Calculated properties

When a vacancy on the P sublattice neighboring N on the P site in zinc-blende indium phosphide (charge -1, C1 symmetry, local vibrational mode: the 2nd highest of 3) is calculated with RPBE at r2SCAN's lattice, the harmonic wavenumber for a supercell of 64 lattice sites with single-k-point sampling is 447 cm^-1.
We ran r2SCAN+rVV10 on r2SCAN geometries on one impact of a neutral 25 eV Kr atom on Si0.5Ge0.5(100)-(2×1), with one Cl on each dimer atom (incident along the normal, aimed at a point 0.1 Å from the highest Si atom, on a line that passes 0.64 Å from Cl 1.9 Å above the top and 0.10 Å from Si at the top, slab at 0 K) (remark: not checked against measurements; one trajectory, not a mean) and found that its energy of the relaxed post-impact slab and all outgoing species at rest, relative to the initial slab plus the isolated projectile is 5.18 eV.
We ran ωB97M-V/SMD//B3LYP-D4 with 12 explicit outer waters and a learned potential's vibrations on the aqueous conversion of [Cd(C2H8N2)2(H2O)2]²⁺ (octahedral, singlet, ligand bound by 4 amine N) to [Cd(C2H8N2)2(H2O)]²⁺ (square pyramidal, singlet, ligand bound by 4 amine N) (balanced by liquid water; ligand, in any protonation state: ethylenediamine) (remark: not checked against measurements; unsure by about 10 kJ/mol) and found that its ΔG° at 25 °C is 7.0 kJ mol⁻¹.
When Be on the Ga site neighboring Al on the Ga site in wurtzite gallium nitride [P63mc, No. 186] (charge 0, spin 1/2, about Cs symmetry, nucleus: Ga with 4 N at 1.93 to 1.95 Å, 1.94 Å from the atom with the most spin, mean of 2 alike) is calculated with r2SCAN on HSE06 geometries, the e²qQ/h for ⁶⁹Ga is 13.7 MHz and the local spin population from Voronoi analysis is -0.007 electrons.
When H on O's site in β-Ga2O3 [C2/m] (threefold (two tetrahedral Ga neighbors) O site, charge +1) is calculated with PBEsol (partly with r2SCAN force constants) + T-matrix (remark: not checked against measurements; the defect's scattering is probably a little low; a charged defect's resonance can depend on the cell's size), the lowest resonant phonon-scattering frequency, sharp or broad, from the scattering phase shifts is 5.2 THz.
We ran rev-vdW-DF2 on dissociation of adsorbed TaCl into adsorbed Ta and Cl on Si-terminated TaSi2(10-12) precovered with 5.2 Cl per nm² (slab area 1.53 × 10⁻¹⁴ cm² per cell) (remark: this method missed its lab check on clean surfaces' barriers; the surface itself rearranges; the barrier may be too high, as the path starts above the reactants' lowest state; the saddle has no imaginary mode on a rigid slab; the layer rearranges into a higher form than its reference, and a lower one may exist; the barrier may be too low, as DFT didn't follow the whole path) and found that its reverse activation energy relative to the separately adsorbed products is 1.90 eV.
We ran DD-r2SCAN on Na on C's site in C [Fd-3m] (net spin 1 μB at charge -2 and 0 μB at charge -3) (remark: an unsure charge correction) and found that its (2-/3-) CTL above the VBM is 5.00 eV and its (2-/3-) CTL below the CBM is 0.59 eV.
We ran r2SCAN+rVV10//rev-vdW-DF2 on CH3CH2OH* dissociation to CH3CHOH* and H* on the Ir(111) surface with 1.9 preadsorbed EtCp ligands per nm² (slab area 1.61 × 10⁻¹⁴ cm² per cell) (remark: the same calculation in rev-vdW-DF2 missed its lab check on clean surfaces' barriers; it binds differently on the clean surface; the clean surface's cell may differ in width) and found that its ΔEa,app (covered − clean), with gas-phase reference states is 0.17 eV.
When fluorine in-diffusion at Cu(100) (the most weakly bound atom of an adsorbed layer of 5.1 F atoms/nm² (3 per cell), with the others left on the surface, from its most stable site on the surface to that 2.15 to 4.3 Å deep) is calculated with r2SCAN+rVV10 + harmonic transition-state theory on rescaled rev-vdW-DF2 geometries and vibrations (remark: not checked against measurements; a lower route may have been missed; the saddle leads to a state with another adatom moved), the log₁₀ k (T = 200 °C, k in s⁻¹) is -24.1, the log₁₀ k (T = 300 °C, k in s⁻¹) is -17.8 and the log₁₀ k (T = 400 °C, k in s⁻¹) is -13.3.
When the transition state of the gas-phase protolysis Pt(CH3)(NH2)(cod) + NH3 → Pt(NH2)2(cod) + CH4 (singlet path; cod: 1,5-cyclooctadiene) is calculated with ωB97X-D3(BJ), the d(H–C) of the forming bond is 1.46 Å and the Mayer bond order of the developing hydrogen–carbon bond is 0.46.
When In diffusion via vacancies in cubic niobium carbide [Fm-3m, No. 225] (substitutional on the Nb site, paired with V_Nb) is calculated with optB86b-vdW on r2SCAN geometries (remark: the same calculation in r2SCAN missed its lab check; an upper bound), the Ea for diffusion at constant cv is 3.92 eV.
When a surface W atom (bonded to H and 10 W; level with the adsorbate-free surface's top heavy atom; one of 2 alike) beside intact adsorbed Sn(NMe2)4 on bare (110)-oriented tungsten surface (coverage 0.88 × 10¹⁴ cm⁻²) is calculated with RPBE ΔSCF on r2SCAN+rVV10 geometries (remark: its lab check passed, but had no case like this; at best metastable, as a reacted form is lower), the W 4f7/2 BE (vs. EF, one-point calibration to experiment) is 31.17 eV and the W 4f7/2 chemical shift referenced to the substrate's own W 4f7/2 line is -0.22 eV.
We ran r2SCAN meta-GGA on an O atom (bonded to 4 In; 2.90 Å from the defect) at interstitial H (charge -1; as a hydroxyl; nearest metals In at 2.5 Å, In at 2.6 Å, In at 2.8 Å, In at 2.9 Å and In at 3.0 Å) in In2O3 with an amorphous structure (remark: such values missed their lab check; a learned potential made the glass; it may ionize in a larger cell; metals trap two of the electrons, and in HSE06 such forms are almost never as stable as charge +1; includes a lasting rearrangement of the glass; the sign means little, as η is near 1) and found that its ¹⁷O quadrupolar coupling constant C_Q is -1.92 MHz and its ηQ is 0.98.
When the reaction N-SiH2(SiH3)* + NH3 → N-SiH2(NH2)* + SiH4 (co-reactant's ligand exchange; following N-H* + Si3H8 → N-SiH2(SiH3)* + SiH4; the grafted Si is bonded to one NH of the surface) on β-phase Si3N4(0001) at coverages of 6.0 NH2 nm⁻² and 6.0 NH nm⁻² (simulation box cross-sectional area: 1.50 nm2) is calculated with transition-state theory on r2SCAN+rVV10 (remark: this method missed its lab check on barriers), the log10 surface reaction rate constant (s⁻¹, from the adsorbed state, 300 °C) is 1.5 and the log10 surface reaction rate constant (s⁻¹, from the adsorbed state, 400 °C) is 3.0.
We ran harmonic transition-state theory on optB88-vdW//rev-vdW-DF2 on the reaction Ni(acac)2* → Ni(acac)* + acac* on Ni/Si-terminated NiSi(111) precovered with 2.6 N(CH3)2 per nm² (1.54 nm² cell, acac: acetylacetonate) (remark: the same calculation in rev-vdW-DF2 missed its lab check on clean surfaces' barriers; the layer rearranges into a higher form than its reference, and a lower one may exist; an adsorbed state may be short-lived; a lower path may have been missed; may be too fast, as any rise to the separated fragments isn't counted; DFT didn't follow the whole path) and found that its base-10 logarithm of the forward reaction rate constant in s⁻¹ at 200 °C is 13.0, its base-10 logarithm of the forward reaction rate constant in s⁻¹ at 300 °C is 13.1 and its base-10 logarithm of the forward reaction rate constant in s⁻¹ at 400 °C is 13.1.
We ran optB88-vdW//rev-vdW-DF2 on CH2CH(ads) → CH2C(ads) + H(ads) on Ti5Si3(0001) with mixed Si/Ti termination (remark: not checked against measurements; the program warned about an electronic state; an adsorbed atom has sunk below the surface) and found that its ΔE of reaction with adsorbates at infinite separation is -0.91 eV.
When tetragonal niobium trialuminide [I4/mmm, No. 139] (D022 structure, shear on the (010) plane in the [100] direction, remaining stresses relaxed to zero) is calculated with r2SCAN meta-GGA, the stiffness of the softest long-wavelength acoustic mode at a shear strain of 24.5% is 12.8 GPa.
When the reaction O-H* + SnMe(NMe2)3 → O-Sn(NMe2)3* + CH4 (first ligand exchange) on hydroxylated rutile SnO2(110) (4.7 terminal OH nm⁻², 4.7 bridging OH nm⁻²) (slab model with a 1.29 nm² lateral cell) is calculated with r2SCAN+rVV10 (remark: sensitive to the slab's thickness), the difference in zero-point energy between the transition state and the separated reactants is -0.12 eV.
We ran harmonic transition-state theory on rev-vdW-DF2 on the reaction SiH3CH3* → CH3* + SiH3* on Si-terminated PtSi(011) (axes b < a < c) precovered with 4.4 PF3 per nm² (slab area 1.58 × 10⁻¹⁴ cm² per cell) (remark: this method missed its lab check on clean surfaces' barriers; the layer rearranges into a lower form than its reference; counts from the reactant's rearranged layer; the search may have missed a lower arrangement of the layer) and found that its base-10 logarithm of the forward reaction rate constant in s⁻¹ at 200 °C is -2.8, its base-10 logarithm of the forward reaction rate constant in s⁻¹ at 300 °C is -0.5 and its base-10 logarithm of the forward reaction rate constant in s⁻¹ at 400 °C is 1.1.
When Ta(NtBu)(NEt2)3 adsorbed on bare GaAs(110) (associative (non-dissociative) adsorption at 0.55 nm⁻²) is calculated with RPBE-D3//r2SCAN+rVV10 (remark: the same calculation in r2SCAN+rVV10 missed its lab check), the E_ads (negative for stable adsorption) is -1.05 eV.
When AB-type Pt-on-Pt(111) thermal ALD (A = Pt(acac)2, B = H2) (doses: 10 Pa for 2 s then 100 Pa for 10 s, with 5 s purges, acac: acetylacetonate) is calculated with a mean-field microkinetic model on RPBE//rev-vdW-DF2 (worse than guessing on published processes) (remark: this model missed its lab check; the model has no sink for the precursor's carbon, so any that stays limits growth; no growth of Pt; that may be false, as this functional puts deposition too far uphill), the net Pt GPC at 100 °C is 0.00 atoms/nm², the net Pt GPC at 200 °C is 0.00 atoms/nm², the net Pt GPC at 300 °C is 0.00 atoms/nm² and the net Pt GPC at 400 °C is 0.00 atoms/nm².
We ran DD-RSH-CAM on Ru on the Zn site in cubic ordered Mg0.25Zn0.75Se [P-43m, No. 215] (alloy with an ordered atomic arrangement) and found that its full width at half maximum of the emission band at 300 K for electron capture at charge +1 is 0.29 eV.
We ran r2SCAN+rVV10 on the band of the antisymmetric Hf-Cl stretch of Cl bonded to Hf (one mode per cell) at the reacting site after the step Ga-O-H* + HfCl4 → Ga-O-HfCl3* + HCl (earlier: GaMe3 binds at O-H and loses Me as CH4, then H2O replaces the grafted group's Me with OH, releasing CH4 (twice)) on α-cristobalite SiO2(101) with 4.9 single silanols per nm² (1.6 nm² cell) (remark: such values missed their lab check in r2SCAN+rVV10; the product may have lower forms; less sure, as it couples to atoms that were held) and found that its harmonic normal-mode frequency is 358 cm^-1 and its harmonic frequency of the deuterated isotopologue (D replacing H) is 356 cm^-1.
When the aqueous conversion of [Hf(C4H4O4)(OH)2(H2O)2] (octahedral, singlet, ligand bound by 2 carboxyl O) to [Hf(C4H4O4)(OH)2(H2O)3] (pentagonal bipyramidal, singlet, ligand bound by 2 carboxyl O) (balanced by liquid water; ligand, in any protonation state: succinate) is calculated with PBE0-D3(BJ)/SMD//B3LYP-D4 with no outer waters (remark: not checked against measurements), the ΔG° at 25 °C is 27.0 kJ mol⁻¹.
When a Zn atom (bonded to 2 C, and to O and 2 Zn of the surface) of intact adsorbed ZnEt2 on hydroxylated wurtzite ZnO(0001), with 5.6 bridging OH per nm² (coverage 0.92 per nm²) is calculated with r2SCAN ΔSCF on r2SCAN+rVV10 geometries (remark: its lab check passed, but had no case like this; the slab has an unscreened polarization field; the slab's own field lowers the top's lines by roughly 0.2 eV against the substrate's; its calibration, in a metal, may not carry over; at best metastable, as a reacted form is lower; a bond of the surface opens), the EB(Zn 2p3/2) (adsorbate-free surface E_vac = 0, calibrated to one experimental line) is 1025.19 eV.
We ran r2SCAN with semicore states on an O atom (bonded to 1 Ga and 3 Zn at 1.88 to 2.12 Å) in amorphous Ga-Zn oxide (Ga:Zn = 1:1) (defect-free, quenched sample 7) (remark: such values missed their lab check; a learned potential made the glass) and found that its ¹⁷O quadrupolar coupling constant C_Q is 1.67 MHz.
When the gas-phase dissociation VO(OEt)3⁺ → VO(OEt)2⁺ + OEt is calculated with ωB97M-V//ωB97X-D3(BJ) (remark: not checked against measurements; a structure keeps a stray imaginary mode), the fragmentation energy at 0 K is 2.29 eV.
When a Ga atom (bonded to 4 O; 3.55 Å from the defect) at interstitial H (charge -1; as a hydroxyl; nearest metals In at 2.4 Å, Zn at 2.4 Å, In at 2.5 Å, Ga at 2.6 Å and In at 3.1 Å) in amorphous In-Ga-Zn-O (In:Ga:Zn = 3:2:1) is calculated with HSE06 on r2SCAN geometries (remark: such values missed their lab check; a learned potential made the glass; metals trap two of the electrons, and in HSE06 such forms are almost never as stable as charge +1), the quadrupole interaction constant C_Q of the ⁷¹Ga nucleus is 22.3 MHz.
When a C atom (bonded to 2 H, C and Zn; C-C 1.52 Å, C-Zn 1.95 Å) of intact adsorbed ZnEt2 on Ru(0001), with a quarter layer of O in hcp hollows (2×2) (coverage 0.57 per nm²) is calculated with r2SCAN ΔSCF on r2SCAN+rVV10 geometries (remark: its lab check passed, but had no case like this; at best metastable, as a reacted form is lower), the C 1s BE (vs. EF, one-point calibration to experiment) is 283.19 eV.
When Os on the Ge site in rutile germanium dioxide [P42/mnm, No. 136] (net magnetization 2 μB (q = 0), 1 μB (q = -1)) is calculated with HISS (remark: such barriers missed their lab check, and real ones can be far lower), the classical electron capture barrier at charge 0 from the configuration coordinate diagram is 0.00 eV and the Marcus activation energy for electron capture by the defect in charge state 0 is 0.00 eV.
When Zn on the Al site neighboring Be on the Al site in wurtzite aluminum nitride [P63mc, No. 186] (lowest-energy configuration for each charge state) is calculated with HSE06 hybrid DFT (remark: the spin is unsure; not checked against measurements), the acceptor ionization energy (0/-) is 0.82 eV, the rate of change with pressure of ET − EV for the (0/-1) level is -13 meV/GPa and the pressure coefficient of the (0/-1) transition level relative to the conduction band, as depth below the CBM is 57 meV/GPa.
We ran ωB97M-V//ωB97X-D3(BJ) on the gas-phase abstraction Mo(PhMe)2 + OH → Mo(cyclo[C(CH2)CHCHCHCHCH])(PhMe) + H2O and found that its Eckart κ(T) for the highest transition state at T = 100 °C is 1, its Eckart κ(T) for the highest transition state at T = 200 °C is 1, its Eckart κ(T) for the highest transition state at T = 300 °C is 1 and its Eckart κ(T) for the highest transition state at T = 400 °C is 1.